First-principles data

HSE12 predicts that a (100) film of Rb2NiH4 (about 9 Å thick (on the ordered crystal's own axes), with Cl for the outermost H) has an electron affinity of 3.13 eV. TPSS predicts that a 2D form of Ge$_{2}$Bi$_{2}$S$_{5}$ (P$\bar{3}$m1) (1 layer) has an electron affinity of 5.09 eV. DFT (PBEsol) predicts that a (010) slab of Hg$_{2}$ZnTe$_{3}$ (Cc) (13.5 Å film) has an electron affinity of 4.29 eV. sX-LDA gives a (001) slab of Li$_{2}$O (P4$_{2}$/mnm) (10.7 Å film) an electron affinity of 1.84 eV. r2SCAN meta-GGA gives the (100) surface of BaGaAlTe4 (P4/nbm) (16.8 Å film) an electron affinity of 4.04 eV. HISS gives a (110)-oriented surface of RhNaK$_2$F$_6$ (Fm-3m) (thickness t = 11.8 Å) an electron affinity of 2.28 eV. HISS gives the (11-20) surface of HgZn4SeTe4 (R3m) (4.3 Å film) an electron affinity of 2.99 eV. When Y2O3 (Ia-3) is measured, the electron affinity is 1.84 eV. HISS gives the (10-11) surface of A-type Y2O3 (P-3m1) (16.6 Å film) an electron affinity of 0.99 eV. revTPSS gives a (100) slab of K$_{2}$MgSnTe$_{4}$ (I$\bar{4}$2m) (17.1 Å film) an electron affinity of 4.19 eV. DFT-LDA gives a (100) slab of Rb$_{2}$CdCl$_{2}$Br$_{2}$ (I4/mmm) (10.4 Å film) an electron affinity of 3.66 eV. r2SCAN meta-GGA gives a (010) slab of Pb$_{4}$SnS$_{2}$Se$_{3}$ (Cm) (6.4 Å film) an electron affinity of 3.84 eV. r2SCAN meta-GGA gives the (11-20) surface of Ga2Al2NP3 (R3m) (9.2 Å film) an electron affinity of 3.96 eV.